Calculated properties

## Au₈Pd₆Mg in No. 148
r²SCAN results
calculated band gap with spin-orbit coupling: 0.00 eV

## Pt₄La₂Sb₃As in No. 115
r²SCAN results
calculated band gap with spin-orbit coupling: 0.00 eV

## Sn₁₂Au₆Ge in No. 148
r²SCAN results
calculated band gap with spin-orbit coupling: 0.00 eV

## AuPd₂La₃ in No. 167
r²SCAN results
calculated band gap with spin-orbit coupling: 0.00 eV

## RhSrSb₂ in No. 63
r2SCAN+rVV10 results
calculated band gap with spin-orbit coupling: 0.00 eV

## Nb₂TeSe₈ in No. 97
HSE06 results
calculated band gap with spin-orbit coupling: 0.00 eV

## RhLaSb in No. 62
r²SCAN results
calculated band gap with spin-orbit coupling: 0.00 eV
experiment: band gap = 0 eV (a metal, no gap)

## Al₃ZnAu₄La₂ in No. 115
r²SCAN results
calculated band gap with spin-orbit coupling: 0.00 eV

## SnCoSr₂O₆ in No. 123
r2SCAN+U results
calculated band gap with spin-orbit coupling: 0.00 eV

## SnIn₂Ag₅ in No. 139
r²SCAN results
calculated band gap with spin-orbit coupling: 0.00 eV

## Ta4Pt3S16 in C2/m
HSE06 results
calculated band gap with spin-orbit coupling: 0.00 eV

## Ru₆MnTa₅ in No. 71
r²SCAN results
calculated band gap with spin-orbit coupling: 0.00 eV

## Ni₂YSb in No. 194
r²SCAN results
calculated band gap with spin-orbit coupling: 0.00 eV

## Pt₆TiSc in No. 123
r²SCAN results
calculated band gap with spin-orbit coupling: 0.00 eV

## Sn₂Ga₃PtY₃ in No. 189
r²SCAN results
calculated band gap with spin-orbit coupling: 0.00 eV

## In₂Sr₃Si₄ in No. 12
HSE06 results
calculated band gap with spin-orbit coupling: 0.00 eV